Calculated properties

When tetragonal TaMg₄O₅ in I4/m is calculated with PET-OMat-S (machine-learned potential) (remark: without LO-TO splitting), the maximum zone-center phonon frequency (no LO-TO splitting) is 505 1/cm.
When monoclinic HfCu₂Te₃ in P2₁/m is calculated with PET-OMat-S (machine-learned potential) (remark: without LO-TO splitting), the maximum zone-center phonon frequency (no LO-TO splitting) is 197 1/cm.
When monoclinic Sn₂ReTiS₈ in C2/m (on the lattice of ZrReSn2S8) is calculated with r²SCAN (remark: without LO-TO splitting), the maximum zone-center phonon frequency (no LO-TO splitting) is 357 1/cm.
We ran r²SCAN on tetragonal Cu₂Ni in I4/mmm (-1.6% uniaxial strain along [110]) (remark: without LO-TO splitting) and found that its maximum zone-center phonon frequency (no LO-TO splitting) is 258 1/cm.
We ran PBEsol on MgGe2Zn2O5 in R3m (remark: without LO-TO splitting) and found that its maximum zone-center phonon frequency (no LO-TO splitting) is 573 1/cm.
We ran PBEsol on tetragonal YC2 in I4/mmm (remark: without LO-TO splitting) and found that its maximum zone-center phonon frequency (no LO-TO splitting) is 1647 1/cm.
We ran BEEF-vdW on tetragonal Sn₂Hf₂O in P4/mmm (remark: without LO-TO splitting) and found that its maximum zone-center phonon frequency (no LO-TO splitting) is 464 1/cm.
When tetragonal SnPb₂SrO in P4/mmm (on the lattice of Ba2SrSnO) is calculated with LDA (remark: without LO-TO splitting), the maximum zone-center phonon frequency (no LO-TO splitting) is 239 1/cm.
When rhombohedral B₄P₂AsSb in R3m is calculated with PBEsol (remark: without LO-TO splitting), the maximum zone-center phonon frequency (no LO-TO splitting) is 793 1/cm.
When CsLiHgF6 in P3m1 is calculated with PBEsol (remark: without LO-TO splitting), the maximum zone-center phonon frequency (no LO-TO splitting) is 470 1/cm.
We ran PET-OMat-S (machine-learned potential) on orthorhombic MnAs₂ in Pnnm (remark: without LO-TO splitting) and found that its maximum zone-center phonon frequency (no LO-TO splitting) is 330 1/cm.
When K2MoF5 in P4/mmm is calculated with HSE06 (remark: not the ground state; doubtful: two programs disagree under PBEsol; without LO-TO splitting), the maximum zone-center phonon frequency (no LO-TO splitting) is 566 1/cm.